- tetragonal NbCoCuAl$_{4}$ (space group #123): r²SCAN bulk modulus B 143 GPa
- orthorhombic LiInSe$_{2}$ (space group #33): r²SCAN+rVV10 E$_{f}$ -1.03 eV/atom